HSE06+D4 predicts that V_In (q = 0) in zinc-blende indium(III) arsenide (supercell of 32 atoms) (remark: doubtful: the moment doesn't fit the electron count, so bands are partly filled on this k-mesh) has a calculated energy of the lowest unoccupied state relative to the highest occupied state of 0.000 eV, a total magnetization of the cell of 0.750 μ_B and a largest local magnetic moment (spin contribution) of 0.037 μ_B.
GGA-PBEsol predicts that a neutral Sb vacancy in Na3Sb (space group Cmcm) (under -1.2% of biaxial strain in the (11-20) plane, 32-atom cell) (remark: doubtful: the moment doesn't fit the electron count, so bands are partly filled on this k-mesh) has a calculated energy of the lowest unoccupied state relative to the highest occupied state of 0.000 eV.
GGA-PBEsol predicts that Cl substituting for Te (site 2 of 5) in SnGeSb2Te5 (space group Cm) (1 in 20) has a calculated energy of the lowest unoccupied state relative to the highest occupied state of 0.000 eV.
GGA-PBE predicts that ordered Sn0.2Ge0.7Si0.1 (space group Cm, No. 8) has a calculated energy of the lowest unoccupied state relative to the highest occupied state of 0.000 eV.